Computed values

triclinic TaNbO2Br4 (space group P1); r2SCAN+D4; D_calc 5.61 g cm⁻³; formation energy ΔE_cp relative to the most competing phases 20 meV per atom
orthorhombic HfZr2Sb3 (space group Cmcm); r2SCAN meta-GGA; D_calc 8.56 g cm⁻³; formation energy ΔE_cp relative to the most competing phases -8 meV per atom; cohesive energy (E_coh) 4.99 eV atom⁻¹; total density of states (TDOS) at E_F 0.63 per eV per atom
HfNiSi (space group Pnma); r2SCAN meta-GGA; D_calc 10.18 g cm⁻³; formation energy ΔE_cp relative to the most competing phases -44 meV per atom; cohesive energy (E_coh) 6.14 eV atom⁻¹; total density of states (TDOS) at E_F 0.12 per eV per atom
monoclinic NaSbTe2 (space group Cc); r2SCAN+rVV10; D_calc 5.11 g cm⁻³; cohesive energy (E_coh) 2.74 eV atom⁻¹; vs experiment: NaSbTe2 (cubic, Fm-3m): density 5.24 g/cm³ (X-ray density, metastable, quenched)
cubic LiYIn2 (space group Fm-3m); r2SCAN meta-GGA; D_calc 5.72 g cm⁻³; formation energy ΔE_cp relative to the most competing phases 59 meV per atom; cohesive energy (E_coh) 3.10 eV atom⁻¹; total density of states (TDOS) at E_F 0.30 per eV per atom
cubic HfRuSb (space group F-43m); r2SCAN meta-GGA; D_calc 10.75 g cm⁻³; formation energy ΔE_cp relative to the most competing phases 58 meV per atom; cohesive energy (E_coh) 5.67 eV atom⁻¹; total density of states (TDOS) at E_F 1.12 per eV per atom
Ca8Si19O40F12 (space group P1); GGA-PBEsol; D_calc 2.61 g cm⁻³
TlSe-type TlInS2 (space group I4/mcm); r2SCAN+rVV10; D_calc 6.29 g cm⁻³; formation energy ΔE_cp relative to the most competing phases 31 meV per atom; cohesive energy (E_coh) 3.47 eV atom⁻¹